DFT results

Q: What does r2SCAN+rVV10 with HSE06 band edges give for the N_Te defect in NaCsTe (P4/nmm)?
A: The N_unpaired (q = +2) is 1, the N_unpaired (q = +1) is 2, the N_unpaired (q = 0) is 1 and the N_unpaired (q = -1) is 0.00.

Q: What does r2SCAN with HSE06 band edges give for the Al_Zr defect in ZrY2CaO6 (R3) (remark: further charges may be stable)?
A: The N_unpaired (q = 0) is 1 and the N_unpaired (q = -1) is 0.00.

Task: estimate the r2SCAN with HSE06 band edges result for the V_Pd defect in PdNa2O2 (Immm) (remark: further charges may be stable).
Answer: N_unpaired (q = 0) 0.00, N_unpaired (q = -1) 1 and N_unpaired (q = -2) 0.00

Task: estimate the r2SCAN with HSE06 band edges result for the V_Mg defect in GaScMgO4 (Imma) (remark: further charges may be stable).
Answer: N_unpaired (q = +2) 0.00, N_unpaired (q = 0) 0.00, N_unpaired (q = -1) 1 and N_unpaired (q = -2) 0.00